First-principles data

crystal; space group; system; functional; remark; ²⁹Si isotropic hyperfine coupling constant [MHz]; ²⁹Si anisotropic hyperfine parameter b (with A∥ = a + 2b) [MHz]
diamond cubic Si; Fd-3m, no. 227; (Te_Si–B_Si) defect complex, charge 0, spin 1/2, about Cs symmetry, nucleus: Si with 4 Si at 2.35 to 2.36 Å, 5.78 Å from the atom with the most spin, mean of 4 alike; r2SCAN on HSE06 geometries; "the cell is far too small for this state; sensitive to the k-mesh; the isotropic part lacks core polarization"; -18.4; -0.28
4H-SiC; -; (F_C–Be_Si) defect complex, 4H polytype, charge 0, spin 1/2, on the hexagonal site of Si and the quasi-cubic site of C, about C1 symmetry, nucleus: Si with 3 C at 1.83 to 1.85 Å and 1 F at 1.85 Å, 3.45 Å from the atom with the most spin; r2SCAN on HSE06 geometries; "this charge is never the stable one; the isotropic part lacks core polarization"; -14.1; -5.32